A neutral Nb vacancy (site 5 of 6) in TaNb6MoC4 [P3m1] (48-atom cell) was studied in r2SCAN, where its average DOS within approximately ±0.4 eV of the Fermi level equals 0.431 states/eV per atom.
CuCo2Ge2 [P2/c] was studied in HSE06, where its average DOS within approximately ±0.4 eV of the Fermi level equals 0.209 states/eV per atom, its spin polarisation of the electronic states near the Fermi level equals 20.11 % and its largest local magnetic moment (spin contribution) equals 1.681 μ_B.
A neutral vacancy on the Ba sublattice (V_Ba) in tetragonal Ba2Au3Sn4Bi [P-4m2, no. 115] (30-atom supercell) was studied in HSE06, where its average DOS within approximately ±0.4 eV of the Fermi level equals 0.338 states/eV per atom.
A neutral Al-on-Nb antisite defect (Al_Nb) in rhombohedral Nb2V3Al [R-3m, no. 166] (24-atom supercell) was studied in vdW-DF2, where its average DOS within approximately ±0.4 eV of the Fermi level equals 1.135 states/eV per atom.